Task: estimate the DFT-HSE06 result for monoclinic I3 In1 Mn1 (No. 12).
Answer: magnetic moment per atom 1.00 Bohr magnetons per atom

Task: estimate the DFT-HSE06 result for cubic Co2 Mg1 Ta1 (No. 225).
Answer: electronic DOS in a window of about ±0.2 eV centered on the Fermi energy 0.448 states/eV per atom, spin polarisation in the vicinity of the Fermi level 8.14 % and maximum site-projected spin moment 1.275 μB